amorphous GeSe2, one CO molecule, at one cell's lowest site, centred 3.29 Å from the nearest atom of the undisturbed glass, closest contact C to Se 3.41 Å, at rest by r2SCAN+rVV10 (remark: a learned potential made the glass) => Bader charge of the molecule -0.06 e, bond length in the molecule 1.139 Å, largest displacement of an atom of the glass 0.24 Å, strain energy of the glass 0.02 eV
a-TiO2, one triplet O2 molecule, at one cell's bottleneck, centred 1.75 Å from the nearest atom of the undisturbed glass, closest contact O to O 2.00 Å, at the transition state by r2SCAN+rVV10 (remark: a learned potential made the glass; bonds of the glass change; the search can miss sites where the gas takes an electron or reacts; what the saddle joins is unconfirmed; the gas is partly an ion, which semilocal DFT favours; some of the gas's spin passes to the glass; a lower path may be missing; the top is approximate, as no saddle converged) => Bader charge of the molecule -0.37 e, share of the free molecule's spin that stays on it 0.74, bond length in the molecule 1.260 Å, largest displacement of an atom of the glass 1.23 Å, strain energy of the glass 2.40 eV